Computed values

HgSrCs<sub>2</sub>Cl<sub>6</sub> (space group Fm-3m) by r2SCAN+rVV10 shifted to the HSE06 gap → n(0) 1.72, electronic part of the relative permittivity (ε<sub>el</sub>) 2.96, refractive index at a wavelength of 589 nm 1.75, Abbe coefficient 34, energy at which direct absorption first reaches 1 per micrometre 4.60 eV, calculated energy difference ΔE (absorption onset minus band gap) 0.43 eV